According to r2SCAN, the (0 1 0) surface plane of orthorhombic B5P2AsSb2 [Imm2] (5.1 Å slab) (remark: doubtful) has a workfunction of 5.39 eV.
According to HSE06, the (11-20) surface plane of rhombohedral Au2AgCuIn [R3m] (5.9 Å slab) has a workfunction of 4.36 eV.
According to PBEsol, the (101) surface of Ba4AsP [P4/mmm] (17.6 Å film) has a workfunction of 1.98 eV.
According to r2SCAN+rVV10, the (001) surface of Nb2Mo [I4/mmm] (19.4 Å film) has a workfunction of 3.93 eV.
According to r2SCAN, the (1 0 0) surface plane of tetragonal Zr2PtNi2 [P4/mbm] (3.4 Å slab) has a workfunction of 4.07 eV.
According to r2SCAN, the (10-10) surface plane of trigonal SrLa2 [P-3m1] (6.6 Å slab) has a workfunction of 2.71 eV.
According to mBEEF, a nanosheet of Nb2RhS6 has a workfunction of 6.31 eV.
At the r2SCAN level, the (001) surface of CoCu3Sn6 [P21/c] (4.6 Å film) shows a workfunction of 4.40 eV.
At the PBEsol level, the (1 0 0) surface plane of tetragonal Ni4Zn [I4/m] (8.3 Å slab) shows a workfunction of 4.62 eV.
At the BEEF-vdW level, the (0 0 1) surface plane of tetragonal AuCu3Al2 [I41/amd] (5.7 Å slab) (remark: doubtful) shows a workfunction of 4.66 eV.
According to HISS+SOC, a (001) film of Sc2GaSn3 (about 8 Å thick (on the ordered crystal's own axes), with Al for the outermost Sn) has a workfunction of 3.61 eV.
At the LDA level, a (110) slab of Zr2PdAl (slab thickness of about 11 Å) shows a workfunction of 4.11 eV.